DFT results

rutile tin dioxide (P42/mnm), +1.5% (100) biaxial strain, out-of-plane dimension fixed; DFT (PBEsol); lowest ω_opt(Γ) (< 0 if imaginary): 122.0 cm-1
Mg2S3SeZn2 (Pm), under uniaxial strain of +1.6% in the [010] direction, other dimensions fixed; DFT (r2SCAN); lowest ω_opt(Γ) (< 0 if imaginary): 68.43 cm-1; mean high-frequency relative permittivity: 4.699; zero-frequency electronic refractive index (directional average): 2.168
HgSe4SiTl2 (I-42m), +3% (100) biaxial strain, out-of-plane dimension fixed; DFT (PBEsol); lowest ω_opt(Γ) (< 0 if imaginary): 16.59 cm-1
cubic TiS2 (Fd-3m); DFT (PBEsol); lowest ω_opt(Γ) (< 0 if imaginary): 76.07 cm-1
AgCa2Co3 (R-3m); DFT (r2SCAN); lowest ω_opt(Γ) (< 0 if imaginary): 116.0 cm-1
B2CaO6Sn (R-3c); HISS+SOC; lowest ω_opt(Γ) (< 0 if imaginary): 63.54 cm-1
KSbTe2 (R3m); DFT (r2SCAN); lowest ω_opt(Γ) (< 0 if imaginary): 61.60 cm-1; direction-averaged lattice contribution to the thermal conductivity at 300 K: 1.018 W/(m·K); lattice thermal conductivity perpendicular to the c axis at 300 K: 1.152 W/(m·K); lattice thermal conductivity parallel to c (300 K): 0.750 W/(m·K); mean phonon thermal conductivity κph at 300 K, excluding phonon-isotope scattering: 1.021 W/(m·K)
CsYTeSe (R3m); PET-MAD-S 1.6 (machine-learned potential); lowest ω_opt(Γ) (< 0 if imaginary): 55.57 cm-1
C4Si3Ti (Pmm2); r²SCAN+D3(BJ)-ATM; lowest ω_opt(Γ) (< 0 if imaginary): 203.5 cm-1; mean high-frequency relative permittivity: 9.154; zero-frequency electronic refractive index (directional average): 3.026
W2CoNi (Pmm2), on the lattice of W2RuNi; DFT (r2SCAN); lowest ω_opt(Γ) (< 0 if imaginary): 56.04 cm-1
Fe5O3Zr (P31m); SevenNet-0 (machine-learned potential); lowest ω_opt(Γ) (< 0 if imaginary): 76.98 cm-1
Au2HfZr3 (P4mm); DFT (PBEsol); lowest ω_opt(Γ) (< 0 if imaginary): 58.76 cm-1
Cs2Li3At5 (C2/m), +1.2% biaxial strain in the (100) plane; PET-MAD-S 1.6 (machine-learned potential) (remark: doubtful: it relaxed to a cell whose proportions differ from the given one's by over 8%); lowest ω_opt(Γ) (< 0 if imaginary): 20.25 cm-1
Ga2MnRu3 (P-3m1), same cell size and shape as MnNi3Ga2; SevenNet-0 (machine-learned potential); lowest ω_opt(Γ) (< 0 if imaginary): 117.5 cm-1
Y2Sc3In2N7 (R3m), -4.5% biaxial strain in the (0001) plane, other dimensions held; hybrid DFT (HSE06); lowest ω_opt(Γ) (< 0 if imaginary): 74.92 cm-1
RhBr3 (rhodium(III) bromide) (C2/m), at p = 2 GPa; r²SCAN+D3(BJ); lowest ω_opt(Γ) (< 0 if imaginary): 79.54 cm-1
GeNi2Si5Sr2 (Amm2), at p = 4 GPa; MACE-MPA-0 (machine-learned potential); lowest ω_opt(Γ) (< 0 if imaginary): 105.2 cm-1
MoN6Nb2Zr3 (P-6m2); hybrid DFT (HSE06); lowest ω_opt(Γ) (< 0 if imaginary): 67.38 cm-1
orthorhombic IrV; DFT (PBEsol); lowest ω_opt(Γ) (< 0 if imaginary): 122.0 cm-1
C4N4PtZn (P42/mcm); HISS; lowest ω_opt(Γ) (< 0 if imaginary): 41.88 cm-1
BaCdF4 (Cmcm), same cell size and shape as BaMgF4; DFT (r2SCAN); lowest ω_opt(Γ) (< 0 if imaginary): -105.9 cm-1; mean high-frequency relative permittivity: 2.629; zero-frequency electronic refractive index (directional average): 1.621
O6SnSrW (P312); PET-OMat-S (machine-learned potential); lowest ω_opt(Γ) (< 0 if imaginary): 92.15 cm-1
AgC2Hf4S (P-6m2); DFT (PBEsol); lowest ω_opt(Γ) (< 0 if imaginary): 54.38 cm-1; ab-plane electron-phonon resistivity at 300 K: 35.62 μΩ·cm; phonon contribution to the c-axis resistivity at 300 K: 85.04 μΩ·cm; electron-phonon interaction constant lambda: 0.616; electron mean free path at 300 K: 4.380 nm
YPd2Ga (P63/mmc), at 9 GPa; CHGNet 0.3.0 (machine-learned potential); lowest ω_opt(Γ) (< 0 if imaginary): 53.80 cm-1